Simulation summary

r2SCAN with semicore states gives an O atom (bonded to 1 Ga and 2 Zn at 1.82 to 1.94 Å) in amorphous mixed oxide of indium, gallium and zinc in the atomic proportions 2:2:1 (melt-quench model no. 8, without defects) (remark: such values missed their lab check; a learned potential made the glass) a ¹⁷O NMR quadrupolar coupling parameter C_Q of 4.65 MHz.

r2SCAN gives an O atom (bonded to 2 In and 1 Zn at 1.97 to 2.17 Å) in amorphous InGaZnO₄ generated with a cooling rate of 3 K/ps (melt-quench model no. 1, without defects) (remark: such values missed their lab check; a learned potential made the glass) a ¹⁷O NMR quadrupolar coupling parameter C_Q of 4.29 MHz and an EFG asymmetry parameter η of 0.60.

r2SCAN with semicore states predicts that an O atom (bonded to 2 In and 2 Zn at 1.98 to 2.38 Å) in amorphous mixed oxide of indium, gallium and zinc in the atomic proportions 5:1:6 (melt-quench model no. 1, without defects) (remark: such values missed their lab check; a learned potential made the glass; the sign means little, as η is near 1) has a ¹⁷O NMR quadrupolar coupling parameter C_Q of 4.41 MHz.

LAK on r2SCAN geometries gives an O atom (bonded to 1 In, 1 Ga and 1 Zn at 1.85 to 2.14 Å) in amorphous mixed oxide of indium, gallium and zinc in the atomic proportions 4:2:3 (melt-quench model no. 4, without defects) (remark: such values missed their lab check; a learned potential made the glass) a ¹⁷O NMR quadrupolar coupling parameter C_Q of 4.67 MHz.

LAK on r2SCAN geometries predicts that an O atom (neighbours Zn at 2.09 Å (which has 4 O), In at 2.10 Å (5 O), In at 2.12 Å (6 O), Zn at 2.16 Å (4 O); 2.45 Å from the defect) at an O vacancy holding one H (charge -1; as H on metal; the missing O was bonded to 1 In and 2 Zn; nearest metals Zn at 1.8 Å, Zn at 2.0 Å, In at 2.2 Å, In at 3.2 Å and Zn at 3.3 Å) in amorphous In-Zn oxide (In:Zn = 1:2) (remark: such values missed their lab check; a learned potential made the glass; it may ionize in a larger cell; metals trap two of the electrons, and in HSE06 such forms are almost never as stable as charge +1; the sign means little, as η is near 1) has a ¹⁷O NMR quadrupolar coupling parameter C_Q of -1.38 MHz and an EFG asymmetry parameter η of 0.99.

r2SCAN gives an O atom (bonded to 2 In and 2 Ga; 3.76 Å from the defect) at interstitial H (charge -1; as H on metal; nearest metals Ga at 1.6 Å, Ga at 2.5 Å, Ga at 2.5 Å, In at 2.9 Å and Ga at 3.2 Å) in indium gallium oxide (amorphous, 1 In per 1 Ga) (remark: such values missed their lab check; a learned potential made the glass; usually not the lowest form at this charge) a ¹⁷O NMR quadrupolar coupling parameter C_Q of -1.91 MHz and an EFG asymmetry parameter η of 0.70.

r2SCAN with semicore states predicts that an O atom (bonded to 1 In, 1 Ga and 1 Zn at 1.82 to 2.12 Å) in amorphous mixed oxide of indium, gallium and zinc in the atomic proportions 2:1:2 (melt-quench model no. 1, without defects) (remark: such values missed their lab check; a learned potential made the glass) has a ¹⁷O NMR quadrupolar coupling parameter C_Q of 4.61 MHz.

HSE06 on r2SCAN geometries predicts that an O atom (bonded to 1 In and 3 Zn at 1.94 to 2.13 Å) in amorphous mixed oxide of indium, gallium and zinc in the atomic proportions 1:1:4 (melt-quench model no. 4, without defects) (remark: such values missed their lab check; a learned potential made the glass) has a ¹⁷O NMR quadrupolar coupling parameter C_Q of -3.45 MHz.